single Ni atom on unsupported pristine monolayer hexagonal BN at 6% equibiaxial tensile strain by RPBE on r2SCAN+rVV10 geometries (remark: the same calculation in r2SCAN+rVV10 missed its lab check) -> binding energy at the most stable site, relative to the free atom (positive = bound) 0.88 eV, transition-state energy relative to the isolated atom, for passage through the sheet 1.69 eV
Cu in Fm-3m, free-standing 1.24 nm thick (111) film, 6-atomic-layer slab, ordered F adsorption on the top side at a coverage of 9 × 10¹⁴ atoms/cm² by r²SCAN -> relaxed interlayer distance between layers 1 and 2 from the top 2.043 Å, relaxed interlayer distance between layers 2 and 3 from the top 2.075 Å, relaxed interlayer distance between layers 3 and 4 from the top 2.074 Å
the reaction AlH2* → AlH* + H* on Al-terminated θ-CuAl2(001) by harmonic transition-state theory on r2SCAN+rVV10//rev-vdW-DF2 (remark: the same calculation in rev-vdW-DF2 missed its lab check on barriers; the saddle is mainly another motion than the bond's breaking) -> log10 k_fwd (s⁻¹) at 200 °C 8.3, log10 k_fwd (s⁻¹) at 300 °C 9.2, log10 k_fwd (s⁻¹) at 400 °C 9.8, log10 of the site-normalized backward rate constant in s⁻¹ at unit coverages, 300 °C 11.1
indium gallium oxide (amorphous, 1 In per 1 Ga), In atom (bonded to 5 O; 2.78 Å from the defect) at interstitial H (charge +1; as a hydroxyl; nearest metals In at 2.7 Å, In at 2.7 Å, Ga at 2.8 Å, In at 2.8 Å and In at 2.9 Å) by r²SCAN (remark: not checked against measurements; a learned potential made the glass; includes a lasting rearrangement of the glass; without the cell's charged background, about 0.2 eV higher per unit of positive charge; with the core hole its sign may differ) -> In 1s binding energy shift without final-state effects, relative to the In average in the defect-free film -0.27 eV, initial-state In 1s core-level shift (CLS) from the same atom's binding energy in the pristine structure 0.21 eV
EtSH adsorbed on chlorinated rutile TiO2(110), with 2.6 terminal Cl and 2.6 bridging Cl per nm², coverage 0.87 per nm², intact by HSE06-D3//r2SCAN+rVV10 (remark: not checked against measurements; depends on the slab's thickness) -> adsorption energy E_ads (negative = exothermic) -1.42 eV
molybdenite (MoS₂) in P6₃/mmc, C–C complex (C_S–C_S), 2H polytype, at the measured lattice, charge -2, atom: Mo with 2 C at 2.03 Å and 4 S at 2.39 Å, 2.0 Å from the defect by r²SCAN -> QTAIM atomic charge of Mo in the ground state 1.38 e, Δq_Bader(Mo) relative to the pristine bulk 0.12 e
bromellite (BeO), In-for-Be substitution by HSE06 (remark: this method missed its lab check on levels) -> 0–0 transition energy for hole capture starting from charge state 0 6.38 eV, structural relaxation energy after a defect of charge 0 captures a hole 1.24 eV, avg. phonon energy (h⁺ capture at q = 0) 100 meV, Huang–Rhys factor S (lower bound, hole capture, q = 0) 12.4, classical hole capture barrier from the configuration coordinate diagram (initial charge 0) 5.33 eV, emission peak energy for radiative hole capture in charge state 0 5.14 eV
R3m-phase InGaZnO₄ doped on the Zn site at Lu/(Lu + Zn) = 25 at.% (3.1×10²¹ Lu atoms/cm³), crystalline, separate Ga and Zn layers, periodic dopants (q = 0), undoped r2SCAN cell, w/o SOC by r²SCAN (remark: the same calculation in HSE06 missed its lab check) -> electron conductivity effective mass 0.656 m_e, unscreened plasma energy ħω_p 2.54 eV
sinoite (Si₂N₂O), Fe-for-Si substitution, charge -2, spin 2, about C1 symmetry, nucleus: Si with 1 O at 1.56 Å and 3 N at 1.74 to 1.75 Å, 3.13 Å from the atom with the most spin by HSE06 (remark: the isotropic part lacks core polarization) -> weakest principal silicon-29 hyperfine coupling -4.89 MHz, intermediate-magnitude principal value of the ²⁹Si hyperfine tensor -4.95 MHz, silicon-29 hyperfine interaction along the principal axis of strongest coupling -6.70 MHz
InGaZnO₄ in P2/m, N-for-O substitution, ordered-cation cell, O site, neighbours 3 In + 1 Zn, d_avg = 2.12 Å, M = 1 μB (q = +4), M = 2 μB (q = +3), metastable at q = +3 by DD-r2SCAN (remark: it has rearranged away from the named sites; one charge is never the lowest (negative U); an unsure charge correction; such barriers missed their lab check, and real ones can be far lower) -> classical hole-capture energy barrier from the crossing of the configuration-coordinate curves, initial charge +3 0.82 eV
bare CoSi2(111), ending in a Si-Co-Si trilayer, C atom (bonded to 3 H and C; one of 2 alike) of intact adsorbed HNEt2, coverage 0.91 per nm² by PBEsol ΔSCF on r2SCAN+rVV10 geometries (remark: its lab check passed, but had no case like this; the hole is probably overscreened in this small cell) -> C 1s binding energy (referenced to the Fermi level, calibrated to one measured line) 285.32 eV
loss of one H atom from adsorbed CH₃CNC to the Ru(0001) surface, leaving CH₂CNC* and H* by rev-vdW-DF2 (remark: this method missed its lab check) -> activation barrier relative to the adsorbed reactant 0.37 eV
wurtzite AlN doped with 41.7% Sc on the cation sites, (0001) thin film, in-plane biaxial strain -2%, one Al₂₈Sc₂₀N₄₈ quasirandom supercell, homogeneous ferroelectric switching along the path through the planar h-BN-like configuration by PBEsol -> spontaneous polarization Ps (half the switched charge along c) 114.7 μC/cm²
the gas-phase dissociation BHEt2 → BHEt + C2H5 by r2SCAN-D4//ωB97X-D3(BJ) (remark: not checked against measurements) -> dissociation energy at 0 K 3.94 eV
In–P bond cleavage in InCl₂(H₂O)-PH₂ (a cluster model of InP) by HCl in aqueous solution, with 3 extra waters treated explicitly, 1 mol L⁻¹ preassembled etchant, metal first coordinates the incoming group by r2SCAN-D4/SMD//B3LYP-D4 (remark: this method missed its lab check; the metal has fewer neighbors than in many solids, so may react far more easily than its film; the metal may hold too few waters; ωB97M-V's barriers on metals are below measured ones) -> ΔG‡(25 °C, largest rise from reactants or any earlier minimum) 40.5 kJ mol⁻¹, lg(k/s⁻¹) per bond from Eyring theory at 25 °C and c(preassociated etchant) = 1 mol/L 5.7
gas-phase reaction SiCl3(CH2CH2CH3) + cyclo[OSiH2OSiH2] → SiCl2(CH2CH2CH3)(OSiH2OSiH2Cl), second reactant: a molecular model of a siloxane ring of two Si; surface modeled: silica by ωB97X-D3(BJ) -> ΔS_rxn at 298 K and 1 bar -147.0 J/(mol K), zero-point energy difference (products minus reactants) 4.4 kJ mol⁻¹
gaseous CoCl(NH2), name: amidochlorocobalt by ωB97M-V//ωB97X-D3(BJ) -> Co(3d) character of the hole left by vertical ionisation 76 %, Co(4s) character of the hole left by vertical ionisation 11 %, Cl(3p) character of the hole left by vertical ionisation 10 %, r.m.s. radius of the orbital that loses an electron on vertical ionisation 1.1 Å
diamond cubic Si in Fd-3m, Zn–Cu complex (Zn_Si–Cuᵢ), charge +1, spin 1, about C3v symmetry, nucleus: Si with 4 Si at 2.35 Å, 3.83 Å from the atom with the most spin, mean of 3 alike by r2SCAN on HSE06 geometries (remark: the ground state is unsure; probably depends on the cell's size; the isotropic part lacks core polarization) -> isotropic hyperfine constant a(²⁹Si) -6.46 MHz, anisotropic ²⁹Si hyperfine constant b (A∥ = a + 2b) -2.26 MHz
the coincidence interface of Al3Sc(111) with Si-terminated 3C-SiC(111), matched at 4:13 surface cells, rotated by 13.9°, SiC strained by 4.1% and 4.1% by RPBE (remark: the same calculation in r2SCAN missed its lab check; an idealized interface; the partner is strained, as a thick film wouldn't be; its electronic or magnetic state is unsure) -> interfacial work of adhesion 2.15 J m⁻²
corundum (Al₂O₃), interstitial H, 1×10²⁰ cm⁻³ of defects in the -1 charge state, neglecting phonon-carrier scattering by PBEsol (partly with r2SCAN force constants) + T-matrix and Boltzmann transport (remark: the same calculation in r2SCAN missed its lab check on dopants that give free carriers; the defect's scattering is probably a little low) -> mean defect-induced phonon scattering rate at 2 THz 0.69 ns⁻¹, mean defect-induced phonon scattering rate at 3 THz 3.6 ns⁻¹, mean defect-induced phonon scattering rate at 4 THz 12 ns⁻¹, mean defect-induced phonon scattering rate at 6 THz 98 ns⁻¹, mean defect-induced phonon scattering rate at 8 THz 120 ns⁻¹, mean defect-induced phonon scattering rate at 12 THz 140 ns⁻¹
loss of one H atom from adsorbed CH₂OH to the W(110) surface, leaving HCHO* and H* by harmonic transition-state theory on RPBE//rev-vdW-DF2 -> log10 k_fwd (s⁻¹) at 200 °C 9.2, log10 k_fwd (s⁻¹) at 300 °C 9.9, log10 k_fwd (s⁻¹) at 400 °C 10.4, log10 of the site-normalized backward rate constant in s⁻¹ at unit coverages, 300 °C -1.2
pair of neutral Cs and Au atoms in vacuum, ΔE = E_pair − ΣE_atom, lowest electronic state identified by scalar-relativistic PBE0 (remark: not checked against measurements) -> interaction energy at a separation of 1.5 Å 39.88 eV, interaction energy at a separation of 1.6 Å 25.88 eV, interaction energy at a separation of 1.8 Å 10.37 eV, interaction energy at a separation of 2 Å 3.404 eV, interaction energy at a separation of 2.2 Å 0.188 eV, interaction energy at a separation of 2.4 Å -1.360 eV
ZrCp(NMe2)3 adsorbed on α-cristobalite SiO2(101) with 4.9 Si-CH3 per nm², intact molecule, surface coverage 0.61 nm^-2 by ωB97M-V//r2SCAN+rVV10 (remark: not checked against measurements) -> adsorption energy E_ads (negative = exothermic) -0.72 eV
SiH₃I(ads) → SiH₃(ads) + I(ads) on Ni-terminated δ-Ni₂Si(100) (axes b < a < c) by r2SCAN+rVV10//rev-vdW-DF2 (remark: not checked against measurements) -> ΔEr (each adsorbed species calculated separately) -1.03 eV